Relaxed structures from a DFT study of interstitial H near the interface of HfO2 on Ge(001)

They can include metastable forms and reference structures, such as a clean host or a free molecule. Learned potentials proposed many of the starting structures, and made any amorphous part.

A periodic cell (Ge88H5Hf37O86, charge +1), relaxed in r2SCAN:
216
Lattice="11.3521 0 0 0 11.3521 0 -0.0988 -0.4446 27.7928" pbc="T T T"
Ge 11.066 8.848 0.406
Ge 0.395 2.494 0.479
Ge 8.186 5.546 0.52
Ge 5.882 7.975 0.498
Ge 2.696 0.083 0.594
Ge 8.741 0.036 0.654
Ge 5.148 3.258 0.666
Ge 3.342 5.032 0.67
Ge 9.842 7.064 1.657
Ge 7.09 9.825 1.708
Ge 4.229 1.401 1.94
Ge 1.309 9.932 1.935
Ge 10.103 1.436 2.043
Ge 1.493 4.122 1.953
Ge 6.964 4.128 2.043
Ge 4.232 6.921 1.956
Ge 11.306 5.638 3.147
Ge 2.781 8.441 3.248
Ge 8.499 8.443 3.233
Ge 5.679 11.242 3.205
Ge 8.52 2.775 3.354
Ge 2.802 2.699 3.453
Ge 5.663 5.622 3.469
Ge 0.015 11.284 3.486
Ge 7.096 1.278 4.691
Ge 9.932 4.254 4.709
Ge 1.374 6.997 4.657
Ge 4.241 9.859 4.677
Ge 4.234 4.154 4.805
Ge 7.107 7.077 4.767
Ge 9.884 9.821 4.75
Ge 1.422 1.332 4.894
Ge 5.691 2.714 6.137
Ge 2.789 5.601 6.128
Ge -0.02 8.397 6.121
Ge 8.483 -0.099 6.154
Ge 11.321 2.807 6.183
Ge 8.518 5.644 6.165
Ge 5.651 8.467 6.151
Ge 2.868 11.24 6.205
Ge 7.093 4.168 7.542
Ge 4.209 7.021 7.542
Ge 4.293 1.327 7.602
Ge 9.892 1.344 7.565
Ge 1.413 4.209 7.594
Ge 9.94 7.024 7.608
Ge 1.4 9.803 7.555
Ge 7.08 9.864 7.591
Ge -0.022 -0.108 8.945
Ge 5.634 5.581 8.936
Ge 5.69 -0.091 9.027
Ge 2.851 2.771 8.979
Ge 8.506 2.782 8.992
Ge -0.002 5.601 9.02
Ge 2.793 8.399 8.998
Ge 8.527 8.471 9.006
Ge 1.406 1.314 10.323
Ge 7.069 7.009 10.318
Ge 7.11 1.353 10.414
Ge 4.239 4.201 10.437
Ge 9.966 4.158 10.426
Ge 4.223 9.825 10.377
Ge 1.369 7.022 10.473
Ge 9.955 9.875 10.476
Ge 2.8 -0.083 11.746
Ge 8.529 5.661 11.73
Ge 5.632 8.375 11.748
Ge 0.035 2.666 11.812
Ge 5.679 2.753 11.817
Ge 8.572 0.012 11.87
Ge 2.739 5.556 11.873
Ge 0.006 8.456 11.961
Ge 7.282 4.087 13.115
Ge 7.053 9.898 13.067
Ge 4.163 1.356 13.169
Ge 4.204 6.959 13.218
Ge 1.327 4.12 13.307
Ge 9.902 6.984 13.328
Ge 1.477 9.927 13.329
Ge 10.015 1.348 13.41
Ge 5.9 5.624 14.293
Ge 5.518 -0.18 14.435
Ge 10.814 5.082 14.527
Ge 8.207 8.345 14.52
Ge 9.104 3.295 14.598
Ge 3.204 8.724 14.595
Ge 2.615 2.516 14.69
O 6.78 7.202 14.697
Ge 0.218 0.077 14.893
O 4.39 9.997 15.245
O 1.481 1.297 15.536
H 6.317 0.495 15.567
O 5.855 5.177 16.013
H 11.262 5.341 15.951
O 3.483 2.828 16.168
O 2.572 8.478 16.199
O 8.028 8.773 16.242
O 8.678 3.001 16.298
O 3.019 5.634 16.346
O 10.938 10.72 16.359
H 1.984 10.333 16.507
O 8.468 5.904 16.674
Hf 6.609 7.082 16.838
O 0.01 7.868 17.005
O 4.945 7.984 17.193
O 4.302 0.552 17.372
Hf 1.84 6.897 17.413
O 2.09 10.61 17.428
O 8.117 0.489 17.517
O 5.763 3.004 17.498
Hf 7.477 4.146 17.478
Hf 3.999 4.426 17.549
Hf 4.175 9.764 17.573
Hf 2.432 1.412 17.737
O 0.27 5.618 17.895
Hf 6.21 1.092 17.963
O 6.133 10.266 17.98
O 2.196 3.366 18.147
Hf 0.154 9.626 18.101
Hf 8.172 9.801 18.131
Hf 9.832 6.655 18.161
O 5.83 5.592 18.363
O 0.498 1.202 18.545
Hf 9.732 1.532 18.541
O 7.568 7.705 18.523
O 9.835 8.57 18.789
O 2.82 5.692 18.891
O 1.846 8.316 18.884
O 9.851 10.861 18.932
O 8.007 2.693 18.979
O 10.433 3.47 18.968
O 8.307 5.242 18.971
Hf 0.862 4.29 19.319
O 3.994 9.868 19.574
O 2.868 1.119 19.741
O 5.73 0.897 19.858
O 4.254 3.739 19.874
Hf 6.761 6.437 19.933
O 0.73 10.245 19.99
O 7.67 10.169 20.084
O 10.252 6.106 20.158
Hf 9.042 4.021 20.475
O 5.935 8.15 20.529
O 10.045 1.402 20.621
Hf 0.982 0.85 20.676
Hf 2.423 9.106 20.745
Hf 5.729 10.231 20.705
O 1.237 2.873 20.822
Hf 3.403 5.42 20.847
Hf 4.434 2.067 20.904
O 1.246 5.448 21.019
Hf 9.437 10.451 21.04
O 7.838 5.447 21.34
O 3.33 7.345 21.336
O 5.355 5.77 21.485
O 10.447 3.939 21.921
Hf 10.986 6.73 21.932
O 9.482 8.608 21.892
O 2.007 10.849 22.006
O 8.045 3.03 22.06
O 0.869 8.332 22.099
O 4.145 9.544 22.068
O 10.896 -0.139 22.332
O 5.403 0.341 22.264
O 8.304 0.183 22.355
Hf 5.131 7.744 22.416
O 3.194 1.76 22.466
O 5.341 3.134 22.498
O 3.041 4.397 22.542
Hf 1.021 3.886 22.631
O 6.712 9.265 22.693
Hf 9.657 1.885 22.762
Hf 6.754 4.509 22.775
Hf 3.616 -0.104 23.331
O 0.342 2.053 23.392
O 9.54 6.458 23.351
O 6.762 6.728 23.375
Hf 0.588 9.877 23.443
O 0.645 5.724 23.52
Hf 8.362 8.208 23.635
Hf 6.768 -0.167 23.807
Hf 3.863 3.209 23.976
O 4.588 7.49 24.341
O 2.419 9.864 24.312
O 9.54 3.401 24.423
O 10.314 9.067 24.42
O 9.252 0.969 24.598
O 4.993 10.443 24.642
O 1.868 3.684 24.666
O 7.387 4.567 24.723
O 4.899 4.739 24.748
O 6.692 1.651 24.782
O 3.105 1.388 24.913
O 7.954 9.882 24.888
O 0.273 -0.135 25.118
Hf 9.371 5.394 25.062
Hf 1.126 1.723 25.249
Hf 6.085 6.317 25.304
Hf 1.451 5.725 25.449
O 8.13 7.013 25.462
Hf 3.658 8.867 25.578
Hf 9.708 10.631 25.587
Hf 8.258 2.444 25.655
O 2.17 7.524 25.703
O 11.001 5.73 26.162
O 11.156 2.465 26.64
O 5.231 7.824 26.654
O 8.629 4.129 26.944
O 2.616 4.942 26.899
H 0.273 8.056 26.874
O 8.499 0.602 26.978
H 5.521 2.427 27.044
O 3.371 9.965 27.234
O 1.563 0.906 27.564
O 6.697 6.067 27.597
O 9.847 9.788 27.574

A periodic cell (Ge88H5Hf37O86, charge +1), relaxed in r2SCAN:
216
Lattice="11.3521 0 0 0 11.3521 0 -0.0988 -0.4446 27.7928" pbc="T T T"
Ge 11.074 8.854 0.403
Ge 0.412 2.502 0.481
Ge 8.198 5.548 0.521
Ge 5.89 7.978 0.494
Ge 2.715 0.082 0.587
Ge 8.738 0.045 0.663
Ge 5.166 3.266 0.661
Ge 3.359 5.041 0.663
Ge 9.854 7.07 1.651
Ge 7.096 9.83 1.707
Ge 4.245 1.407 1.93
Ge 1.509 4.133 1.946
Ge 1.323 9.937 1.925
Ge 10.113 1.446 2.037
Ge 6.978 4.135 2.043
Ge 4.242 6.93 1.954
Ge 11.32 5.649 3.139
Ge 2.792 8.451 3.242
Ge 8.511 8.451 3.225
Ge 5.691 11.251 3.2
Ge 2.82 2.711 3.441
Ge 8.535 2.784 3.35
Ge 5.677 5.632 3.462
Ge 0.032 11.295 3.472
Ge 7.11 1.289 4.684
Ge 9.946 4.267 4.701
Ge 1.385 7.009 4.651
Ge 9.901 9.834 4.734
Ge 4.251 9.871 4.669
Ge 4.248 4.166 4.796
Ge 7.12 7.088 4.758
Ge 1.436 1.345 4.877
Ge 8.504 -0.086 6.137
Ge 5.707 2.728 6.127
Ge 2.804 5.614 6.116
Ge -0.009 8.413 6.11
Ge 5.664 8.48 6.138
Ge 2.879 -0.096 6.192
Ge -0.014 2.82 6.167
Ge 8.531 5.658 6.154
Ge 9.909 1.361 7.55
Ge 7.107 4.184 7.532
Ge 4.223 7.035 7.53
Ge 1.411 9.821 7.542
Ge 4.303 1.344 7.587
Ge 1.427 4.223 7.577
Ge 9.948 7.042 7.594
Ge 7.101 9.877 7.565
Ge -0.011 -0.09 8.934
Ge 5.648 5.598 8.927
Ge 5.715 -0.073 8.991
Ge 2.866 2.791 8.966
Ge 8.526 2.8 8.977
Ge 0.012 5.621 8.993
Ge 2.808 8.42 8.98
Ge 8.528 8.483 8.992
Ge 1.422 1.333 10.307
Ge 7.075 7.026 10.319
Ge 4.267 9.84 10.339
Ge 7.121 1.371 10.387
Ge 4.253 4.223 10.427
Ge 9.981 4.19 10.404
Ge 1.379 7.04 10.444
Ge 9.955 9.89 10.455
Ge 2.864 -0.057 11.692
Ge 8.546 5.685 11.724
Ge 8.554 0.014 11.846
Ge 0.054 2.708 11.786
Ge 5.705 2.773 11.796
Ge 5.633 8.389 11.752
Ge 2.752 5.592 11.853
Ge 0.003 8.463 11.924
Ge 4.194 1.388 13.149
Ge 7.287 4.12 13.107
Ge 7.046 9.907 13.08
Ge 4.186 6.994 13.234
Ge 1.534 9.922 13.215
Ge 9.972 1.41 13.342
Ge 1.346 4.164 13.287
Ge 9.909 7.01 13.331
Ge 5.889 5.644 14.288
Ge 5.49 -0.181 14.439
Ge 10.834 5.109 14.528
Ge 8.2 8.355 14.54
Ge 0.331 0.182 14.607
Ge 9.104 3.337 14.603
Ge 3.148 8.733 14.643
Ge 2.666 2.586 14.654
O 6.778 7.213 14.709
O 4.326 10.026 15.236
O 1.493 1.364 15.388
H 6.286 0.463 15.591
O 5.832 5.183 16.003
H 11.271 5.368 15.956
O 3.486 2.836 16.163
O 2.533 8.448 16.248
O -0.047 10.726 16.176
O 8.668 3.002 16.291
O 8.032 8.797 16.261
O 2.966 5.621 16.369
H 0.938 10.772 16.537
O 8.441 5.904 16.692
Hf 6.559 7.085 16.849
O 11.276 7.866 17.073
O 4.952 8.082 17.142
O 4.287 0.528 17.355
Hf 1.789 6.857 17.441
O 8.053 0.469 17.494
O 5.739 3.013 17.506
Hf 7.459 4.149 17.468
O 2.005 10.649 17.524
Hf 3.959 4.4 17.57
Hf 4 9.804 17.552
Hf 2.407 1.346 17.759
O 0.218 5.606 17.933
Hf 6.185 1.095 17.965
O 2.163 3.344 18.15
Hf 9.774 6.665 18.232
Hf 0.185 9.555 18.198
Hf 8.117 9.784 18.168
O 6.071 10.26 18.2
O 5.785 5.615 18.354
Hf 9.695 1.525 18.55
O 7.57 7.682 18.526
O 0.472 1.208 18.577
O 9.869 10.828 18.723
O 2.785 5.696 18.905
O 7.981 2.677 18.972
O 10.401 3.445 18.991
O 8.264 5.222 18.986
O 1.759 8.292 18.95
O 9.82 8.55 18.98
Hf 0.835 4.255 19.333
O 3.902 9.841 19.564
O 2.856 1.108 19.751
O 5.717 0.944 19.857
O 4.222 3.748 19.867
Hf 6.729 6.411 19.943
O 0.505 10.178 20.139
O 7.736 10.191 20.131
O 10.207 6.048 20.205
Hf 9.015 4.007 20.5
O 5.935 8.146 20.509
O 10.036 1.289 20.586
Hf 5.713 10.22 20.579
Hf 0.973 0.843 20.68
O 1.219 2.845 20.844
Hf 2.404 9.073 20.809
Hf 4.424 2.077 20.911
Hf 3.378 5.416 20.864
O 1.223 5.426 21.03
Hf 9.577 10.352 20.964
O 7.806 5.42 21.356
O 3.323 7.339 21.365
O 5.338 5.77 21.488
O 10.433 3.856 21.917
O 9.536 8.556 21.924
Hf 10.964 6.73 21.958
O 4.166 9.537 22.038
O 2.013 10.829 21.99
O 8.035 2.99 22.071
O 5.423 0.31 22.217
O 0.888 8.301 22.17
O 10.892 -0.14 22.382
O 8.368 0.107 22.366
Hf 5.16 7.748 22.424
O 3.2 1.737 22.474
O 5.329 3.127 22.49
O 3.021 4.367 22.538
Hf 0.997 3.866 22.654
O 6.741 9.201 22.721
Hf 9.658 1.814 22.762
Hf 6.748 4.481 22.803
Hf 3.645 -0.127 23.31
O 0.348 2.028 23.414
O 9.525 6.419 23.365
O 6.764 6.686 23.391
O 0.619 5.698 23.535
Hf 0.585 9.871 23.481
Hf 6.808 -0.194 23.737
Hf 8.373 8.189 23.663
Hf 3.853 3.188 23.981
O 4.589 7.474 24.338
O 2.431 9.872 24.308
O 9.55 3.391 24.43
O 10.319 9.049 24.454
O 9.261 0.968 24.621
O 5.002 10.413 24.616
O 6.702 1.627 24.729
O 1.872 3.676 24.678
O 4.912 4.718 24.728
O 7.39 4.526 24.753
O 3.119 1.381 24.92
O 7.957 9.872 24.901
Hf 9.383 5.365 25.085
O 0.277 -0.152 25.154
Hf 1.14 1.703 25.263
Hf 6.084 6.299 25.31
Hf 1.457 5.729 25.451
O 8.13 6.989 25.474
Hf 8.235 2.446 25.636
Hf 3.677 8.872 25.565
Hf 9.696 10.625 25.603
O 2.17 7.533 25.682
O 11.013 5.731 26.181
O 11.185 2.48 26.646
O 5.238 7.817 26.649
O 2.651 4.965 26.89
H 0.276 8.069 26.866
O 8.485 0.602 26.987
H 5.545 2.44 27.037
O 8.645 4.122 26.954
O 3.39 9.963 27.229
O 1.581 0.909 27.568
O 6.7 6.061 27.606
O 9.845 9.791 27.59

A periodic cell (Ge88H5Hf37O86, charge +1), relaxed in r2SCAN:
216
Lattice="11.3521 0 0 0 11.3521 0 -0.0988 -0.4446 27.7928" pbc="T T T"
Ge 0.283 2.435 0.488
Ge 5.811 7.943 0.528
Ge 11.075 8.738 0.467
Ge 2.604 0.066 0.612
Ge 5.071 3.221 0.633
Ge 3.243 4.978 0.623
Ge 8.094 5.514 0.562
Ge 8.765 11.249 0.724
Ge 9.788 7.002 1.687
Ge 7.045 9.763 1.73
Ge 4.171 1.37 1.924
Ge 1.418 4.071 1.938
Ge 4.145 6.866 1.934
Ge 6.88 4.064 2.044
Ge 1.277 9.883 1.972
Ge 10.054 1.374 2.094
Ge 11.257 5.585 3.155
Ge 8.454 8.392 3.249
Ge 5.63 11.212 3.19
Ge 2.744 8.395 3.264
Ge 2.746 2.658 3.437
Ge 8.455 2.729 3.359
Ge 5.591 5.578 3.453
Ge 11.338 11.235 3.52
Ge 7.039 1.237 4.69
Ge 9.886 4.206 4.704
Ge 1.326 6.953 4.656
Ge 4.213 9.821 4.669
Ge 4.174 4.112 4.793
Ge 7.055 7.023 4.755
Ge 9.839 9.776 4.758
Ge 1.399 1.292 4.897
Ge 5.644 2.684 6.125
Ge 2.747 5.564 6.118
Ge 5.624 8.434 6.137
Ge 11.294 8.357 6.118
Ge 8.44 11.219 6.143
Ge 11.292 2.769 6.165
Ge 8.48 5.607 6.152
Ge 2.849 11.205 6.2
Ge 9.866 1.31 7.533
Ge 7.057 4.138 7.521
Ge 4.182 6.984 7.512
Ge 1.376 9.766 7.533
Ge 4.265 1.299 7.598
Ge 1.376 4.173 7.58
Ge 9.904 6.988 7.599
Ge 7.05 9.829 7.579
Ge 11.304 -0.139 8.907
Ge 8.495 2.761 8.947
Ge 5.615 5.566 8.912
Ge 5.672 -0.115 9.012
Ge 2.828 2.753 8.966
Ge -0.029 5.569 9.004
Ge 2.775 8.36 8.961
Ge 8.499 8.444 8.993
Ge 1.373 1.286 10.28
Ge 7.045 6.989 10.31
Ge 4.21 9.778 10.334
Ge 7.122 1.337 10.364
Ge 9.928 4.139 10.402
Ge 4.226 4.196 10.41
Ge 1.367 6.983 10.438
Ge 9.946 9.846 10.445
Ge 2.772 -0.134 11.665
Ge 5.704 2.755 11.741
Ge 8.505 5.645 11.723
Ge 5.614 8.358 11.741
Ge 8.573 -0.004 11.828
Ge 0.014 2.654 11.764
Ge 2.749 5.56 11.87
Ge -0.006 8.405 11.907
Ge 4.201 1.301 12.99
Ge 7.057 9.89 13.028
Ge 7.235 4.096 13.112
Ge 1.301 4.108 13.248
Ge 4.184 6.985 13.252
Ge 9.902 6.969 13.311
Ge 1.463 9.874 13.252
Ge 9.984 1.37 13.368
Ge 5.895 5.666 14.317
Ge 5.548 -0.138 14.362
Ge 2.814 2.603 14.466
Ge 10.817 5.068 14.516
Ge 8.231 8.374 14.497
Ge 9.076 3.315 14.565
Ge 3.184 8.775 14.617
O 6.822 7.221 14.702
Ge 0.174 -0.001 14.751
O 4.388 10.078 15.195
O 1.663 1.185 15.301
H 6.285 0.618 15.474
O 3.934 3.111 15.646
H 2.164 0.503 15.837
H 11.275 5.294 15.945
O 5.917 5.271 16.049
O 3.122 5.649 16.149
O 2.651 8.495 16.244
O 8.07 8.838 16.207
O 8.668 3.067 16.257
O 11.036 10.715 16.286
O 8.562 5.979 16.686
Hf 6.725 7.169 16.864
O 0.221 7.751 16.879
O 5.054 8.068 17.214
Hf 4.175 4.388 17.284
O 2.269 10.789 17.266
Hf 2.017 6.779 17.36
O 4.423 0.752 17.506
O 5.901 3.068 17.468
Hf 7.605 4.247 17.519
Hf 4.265 9.874 17.468
O 8.327 0.554 17.572
O 6.247 10.429 17.731
Hf 0.61 9.558 17.818
O 2.46 3.187 17.867
O 0.417 5.574 17.939
Hf 6.364 1.192 18.068
Hf 10.007 6.819 18.095
Hf 8.306 9.913 18.116
Hf 2.58 1.205 18.215
O 6.044 5.657 18.384
O 10.049 8.892 18.357
O 7.761 7.798 18.546
O 0.52 1.351 18.687
Hf 9.771 1.57 18.717
O 3.068 5.557 18.711
O 2.04 8.267 18.796
O 10.474 3.55 18.936
O 8.015 2.72 19.006
O 8.517 5.295 19.018
Hf 1.044 4.038 19.116
O 9.796 -0.274 19.513
O 4.086 9.899 19.511
O 1.023 10.339 19.744
O 5.813 0.907 19.952
O 4.349 3.637 19.974
Hf 6.942 6.531 19.951
O 10.384 6.708 20.038
O 7.554 10.133 20.015
O 2.95 1.036 20.108
Hf 9.136 4.021 20.508
O 5.978 8.175 20.578
O 1.416 5.275 20.736
Hf 3.49 5.37 20.726
Hf 2.448 9.108 20.675
Hf 0.77 0.782 20.81
O 10.019 1.889 20.832
O 1.212 2.791 20.812
Hf 5.67 10.26 20.762
Hf 4.541 2.062 21.104
O 3.366 7.317 21.237
Hf 9.102 10.341 21.279
O 7.979 5.541 21.368
O 5.441 5.772 21.452
O 10.536 4.551 21.836
Hf 10.842 6.751 21.942
O 0.841 8.359 21.984
O 9.354 8.489 21.983
O 8.074 3.142 22.1
O 4.088 9.555 22.058
O 1.906 10.88 22.085
O 10.777 -0.227 22.211
O 5.345 0.341 22.379
Hf 5.077 7.725 22.382
O 8.163 0.287 22.483
Hf 1.05 3.986 22.487
O 3.086 4.44 22.525
O 3.211 1.802 22.606
O 5.377 3.174 22.709
Hf 6.783 4.607 22.748
O 6.724 9.326 22.741
Hf 9.507 1.879 22.857
O 0.227 2.109 23.251
Hf 3.523 -0.088 23.398
O 0.814 5.877 23.405
O 6.694 6.775 23.401
Hf 0.576 9.812 23.382
O 9.502 6.45 23.507
Hf 8.284 8.153 23.777
Hf 6.658 -0.216 23.967
Hf 3.766 3.278 24.057
O 4.523 7.514 24.328
O 2.383 9.753 24.28
O 10.31 9.019 24.424
O 9.419 3.375 24.464
O 1.73 3.698 24.574
O 9.41 0.904 24.69
O 7.228 4.68 24.701
O 4.899 10.467 24.73
O 0.313 -0.181 25.047
O 2.928 1.393 24.982
O 6.843 1.558 24.979
O 4.671 4.788 25.009
O 7.963 9.887 24.971
Hf 0.957 1.752 25.149
Hf 9.216 5.367 25.156
Hf 5.954 6.308 25.334
Hf 1.39 5.719 25.382
O 8.036 7.032 25.564
Hf 3.571 8.821 25.624
Hf 9.782 10.534 25.638
O 2.131 7.48 25.827
Hf 8.43 2.27 25.858
O 10.943 5.679 26.088
O 10.951 2.339 26.642
O 5.165 7.827 26.688
O 2.416 4.796 26.882
H 0.299 7.932 26.948
H 5.467 2.374 27.026
O 8.542 4.102 26.97
O 8.563 0.482 27.061
O 3.273 9.967 27.236
O 1.427 0.848 27.595
O 6.612 6.032 27.634
O 9.876 9.682 27.621

A periodic cell (Ge88H5Hf37O86, charge +1), relaxed in r2SCAN:
216
Lattice="11.3521 0 0 0 11.3521 0 -0.0988 -0.4446 27.7928" pbc="T T T"
Ge 11.075 8.837 0.429
Ge 0.374 2.506 0.464
Ge 8.197 5.537 0.51
Ge 5.893 7.968 0.499
Ge 2.692 0.09 0.572
Ge 8.736 0.027 0.676
Ge 5.137 3.273 0.655
Ge 3.327 5.037 0.685
Ge 9.835 7.067 1.656
Ge 7.074 9.835 1.708
Ge 4.213 1.417 1.924
Ge 1.47 4.134 1.948
Ge 4.22 6.942 1.942
Ge 1.305 9.958 1.931
Ge 10.09 1.46 2.035
Ge 6.954 4.143 2.03
Ge 11.296 5.66 3.143
Ge 2.777 8.472 3.235
Ge 8.489 8.462 3.223
Ge 5.664 11.267 3.193
Ge 8.508 2.801 3.342
Ge 2.785 2.716 3.439
Ge 5.656 5.647 3.449
Ge 0.007 -0.033 3.472
Ge 1.359 7.036 4.638
Ge 7.078 1.317 4.672
Ge 9.912 4.288 4.695
Ge 4.224 9.895 4.664
Ge 9.864 9.867 4.724
Ge 4.214 4.19 4.777
Ge 7.087 7.11 4.75
Ge 1.401 1.368 4.884
Ge 8.463 -0.052 6.131
Ge 5.672 2.76 6.111
Ge 2.776 5.645 6.101
Ge 8.5 5.687 6.144
Ge 5.634 8.508 6.131
Ge 11.32 8.459 6.086
Ge 2.851 -0.068 6.187
Ge 11.3 2.851 6.165
Ge 9.865 1.397 7.545
Ge 7.063 4.225 7.516
Ge 4.183 7.074 7.52
Ge 1.377 9.862 7.537
Ge 4.269 1.382 7.573
Ge 1.395 4.26 7.561
Ge 9.918 7.101 7.554
Ge 7.048 9.924 7.561
Ge 11.308 -0.042 8.926
Ge 2.829 2.823 8.95
Ge 5.604 5.641 8.912
Ge -0.008 5.702 8.945
Ge 5.652 -0.035 9.001
Ge 8.474 2.844 8.961
Ge 2.776 8.468 8.977
Ge 8.502 8.54 8.958
Ge 1.376 1.388 10.306
Ge 9.943 4.286 10.315
Ge 7.026 7.108 10.27
Ge 7.061 1.415 10.378
Ge 4.199 4.267 10.406
Ge 1.348 7.102 10.438
Ge 4.18 9.904 10.379
Ge 9.921 9.935 10.438
Ge 8.5 5.759 11.637
Ge 0.025 2.859 11.689
Ge 5.618 8.47 11.741
Ge 2.747 -0.013 11.775
Ge 8.523 0.068 11.814
Ge 5.614 2.801 11.785
Ge 2.72 5.65 11.843
Ge -0.041 8.513 11.925
Ge 7.251 4.166 12.976
Ge 7.017 9.995 13.092
Ge 4.082 1.456 13.196
Ge 9.969 1.537 13.178
Ge 4.225 7.008 13.199
Ge 1.328 4.231 13.278
Ge 9.857 7.05 13.267
Ge 1.513 9.846 13.35
Ge 5.933 5.669 14.233
Ge 5.439 -0.1 14.447
Ge 9.029 3.391 14.447
Ge 10.769 5.157 14.469
Ge 8.204 8.419 14.504
Ge 2.393 2.479 14.679
O 6.809 7.243 14.675
Ge 3.229 8.684 14.673
O 0.752 10.633 14.803
Ge 0.277 1.03 14.883
O 4.315 10.066 15.259
H 6.225 0.541 15.607
O 5.912 5.182 15.94
H 11.205 5.438 15.89
O 8.461 3.03 16.08
O 3.144 2.643 16.268
O 2.654 8.412 16.308
O 8.098 8.774 16.256
O 10.876 1.283 16.448
O 3.001 5.559 16.418
H 1.702 10.524 16.364
O 8.502 5.9 16.666
Hf 6.659 7.049 16.8
O 0.005 7.913 17.091
O 5.097 8.114 17.112
O 1.901 10.669 17.315
O 8.072 0.373 17.412
Hf 7.419 4.119 17.394
O 4.3 0.502 17.49
O 5.661 2.99 17.471
Hf 1.843 6.839 17.468
Hf 3.922 4.335 17.645
Hf 4.139 9.781 17.572
O 0.271 5.585 17.878
Hf 6.266 1.108 18.001
Hf 2.444 1.366 18.032
Hf 9.868 1.463 18.185
Hf 9.81 6.637 18.191
Hf 8.167 9.757 18.17
O 6.113 10.249 18.249
O 2.173 3.345 18.34
O 5.815 5.585 18.316
Hf 0.234 9.514 18.346
O 7.641 7.637 18.515
O 9.935 10.822 18.672
O 0.613 1.052 18.847
O 8.006 2.571 18.769
O 10.453 3.33 18.943
O 8.306 5.141 18.927
O 2.83 5.702 18.955
O 1.794 8.282 19.004
O 9.864 8.522 18.997
Hf 0.766 4.319 19.424
O 3.902 9.812 19.562
O 5.809 0.937 19.898
O 2.965 1.085 19.932
O 4.305 3.719 19.939
Hf 6.767 6.372 19.905
O 10.321 5.956 20.115
O 7.787 10.17 20.134
O 0.508 10.113 20.265
Hf 9.027 3.873 20.405
O 5.972 8.12 20.488
Hf 5.756 10.2 20.584
O 10.141 1.238 20.707
Hf 0.955 0.869 20.898
O 1.289 2.876 20.881
Hf 3.417 5.368 20.915
Hf 2.439 9.041 20.882
Hf 4.526 2.05 21.015
Hf 9.614 10.365 21.001
O 1.259 5.446 21.098
O 7.882 5.37 21.277
O 3.373 7.304 21.389
O 5.394 5.74 21.473
O 10.448 3.873 21.843
Hf 10.949 6.686 21.947
O 9.567 8.518 21.93
O 8.036 2.93 21.99
O 4.204 9.526 22.043
O 2.028 10.784 22.075
O 5.439 0.303 22.243
O 0.925 8.214 22.21
O 8.371 0.085 22.393
Hf 5.203 7.722 22.416
O 10.889 -0.263 22.498
O 3.245 1.734 22.544
O 5.351 3.16 22.616
O 3.027 4.392 22.631
Hf 9.649 1.766 22.749
Hf 0.991 3.863 22.678
O 6.764 9.18 22.713
Hf 6.836 4.474 22.756
O 0.385 1.953 23.321
O 9.492 6.371 23.336
Hf 3.658 -0.14 23.356
O 6.777 6.649 23.374
Hf 0.608 9.762 23.542
O 0.555 5.673 23.569
Hf 8.391 8.154 23.664
Hf 6.812 -0.234 23.767
Hf 3.837 3.204 24.074
O 4.614 7.455 24.329
O 2.469 9.832 24.339
O 9.548 3.372 24.387
O 10.329 8.962 24.505
O 9.366 0.935 24.646
O 5.027 10.397 24.643
O 1.808 3.638 24.704
O 7.37 4.522 24.715
O 6.79 1.574 24.757
O 7.98 9.845 24.903
O 3.09 1.362 24.971
O 4.823 4.7 24.963
Hf 9.375 5.346 25.078
O 0.315 -0.232 25.196
Hf 1.105 1.651 25.253
Hf 6.074 6.264 25.316
Hf 1.421 5.705 25.475
O 8.137 6.966 25.468
Hf 3.686 8.826 25.59
Hf 9.721 10.571 25.621
Hf 8.32 2.381 25.663
O 2.175 7.498 25.687
O 10.978 5.726 26.203
O 11.109 2.423 26.619
O 5.252 7.805 26.651
O 8.635 4.111 26.933
O 2.539 4.927 26.939
H 0.282 8.052 26.896
O 8.504 0.568 26.986
H 5.509 2.44 27.034
O 3.37 9.95 27.232
O 1.559 0.927 27.554
O 6.705 6.058 27.603
O 9.841 9.767 27.613
